Crystal; Space group; System; Functional; Result
GaNiPt4; Cmmm; -; OFR2; "electronic DOS in a window of about ±0.2 eV centered on the Fermi energy 0.743 states/eV per atom; DOS spin polarization near EF -24.97 %; largest on-site spin moment 0.709 μ_B"
CuAuPd4; P4/mmm; -; GGA-PBEsol; "electronic DOS in a window of about ±0.2 eV centered on the Fermi energy 1.308 states/eV per atom; Voigt–Reuss–Hill shear modulus 52.79 GPa; VRH-averaged elastic modulus E 145.2 GPa; single-crystal elastic constant C11 285.1 GPa; single-crystal elastic constant C12 125.5 GPa; single-crystal elastic constant C13 175.4 GPa"
ScYSb2; P-3m1; -; r2SCAN+SOC; "electronic DOS in a window of about ±0.2 eV centered on the Fermi energy 0.170 states/eV per atom; avg. Fermi velocity vF 4.684 10⁵ m/s"
Sn6Rh4Ba; I-42m; (001) face, thickness t = 9.6 Å; GGA-PBEsol; electronic DOS in a window of about ±0.2 eV centered on the Fermi energy 0.577 states/eV per atom